Q: What does GGA-PBE give for Eu2Rh2Ge (Immm)?
A: The largest local moment is 6.66 Bohr magnetons, the magnetic polarization J is 1.46 T, the magnitude of the spin polarization at the Fermi level is 52 % and the energy of the lowest non-ferromagnetic order relative to the ferromagnetic state is 9 meV per magnetic atom.

Task: estimate the GGA-PBE result for Pt2U (Cmcm).
Answer: largest local moment 1.40 Bohr magnetons, magnetic polarization J 0.00 T, magnitude of the spin polarization at the Fermi level 0.0 % and energy of the lowest non-ferromagnetic order relative to the ferromagnetic state -26 meV per magnetic atom

Task: estimate the r2SCAN meta-GGA result for MnCrAs2 (P-3m1).
Answer: largest local moment 3.83 Bohr magnetons, magnetic polarization J 1.16 T, magnitude of the spin polarization at the Fermi level 54 % and energy of the lowest non-ferromagnetic order relative to the ferromagnetic state 58 meV per magnetic atom

Task: estimate the HSE06 hybrid DFT result for VTbO3 (Pnma) (remark: 4f moments left out).
Answer: largest local moment 1.50 Bohr magnetons, magnetic polarization J 0.00 T and energy of the lowest non-ferromagnetic order relative to the ferromagnetic state -2 meV per magnetic atom
As measured, VTbO3 (Pnma) has an ordered moment of 7.6 μB (for Tb, 1.5 K).

Task: estimate the r2SCAN+rVV10 result for GdCoC2 (Amm2) (remark: the magnetic order is undecided).
Answer: largest local moment 6.96 Bohr magnetons, magnetic polarization J 1.68 T, magnitude of the spin polarization at the Fermi level 32 % and energy of the lowest non-ferromagnetic order relative to the ferromagnetic state 1 meV per magnetic atom

Q: What does r2SCAN+U give for Ni3LiNa2O6 (P-1)?
A: The largest local moment is 1.00 Bohr magnetons, the magnetic polarization J is 0.00 T and the energy of the lowest non-ferromagnetic order relative to the ferromagnetic state is -3 meV per magnetic atom.

Q: What does r2SCAN meta-GGA give for Ga2Mn (P4/mmm)?
A: The largest local moment is 3.45 Bohr magnetons, the magnetic polarization J is 0.00 T, the magnitude of the spin polarization at the Fermi level is 0.0 % and the energy of the lowest non-ferromagnetic order relative to the ferromagnetic state is -5.3 meV per magnetic atom.

Task: estimate the r2SCAN meta-GGA result for FeK2As2 (Ibam).
Answer: largest local moment 2.77 Bohr magnetons, magnetic polarization J 0.00 T, magnitude of the spin polarization at the Fermi level 0.0 % and energy of the lowest non-ferromagnetic order relative to the ferromagnetic state -212 meV per magnetic atom

Q: What does r2SCAN meta-GGA give for Ru2Pb2O7 (P2/c)?
A: The largest local moment is 1.32 Bohr magnetons, the magnetic polarization J is 0.00 T and the energy of the lowest non-ferromagnetic order relative to the ferromagnetic state is -222 meV per magnetic atom.

Task: estimate the r2SCAN meta-GGA result for Sc3WO6 (Ia-3).
Answer: largest local moment 1.37 Bohr magnetons, magnetic polarization J 0.00 T and energy of the lowest non-ferromagnetic order relative to the ferromagnetic state -28 meV per magnetic atom

Task: estimate the r2SCAN meta-GGA result for GaCr5Ge2 (I4/mcm).
Answer: largest local moment 3.11 Bohr magnetons, magnetic polarization J 0.00 T, magnitude of the spin polarization at the Fermi level 0.0 % and energy of the lowest non-ferromagnetic order relative to the ferromagnetic state -363 meV per magnetic atom

Task: estimate the DFT-LDA result for MgMnSe2 (I-42d).
Answer: largest local moment 3.77 Bohr magnetons, magnetic polarization J 0.00 T and energy of the lowest non-ferromagnetic order relative to the ferromagnetic state -233 meV per magnetic atom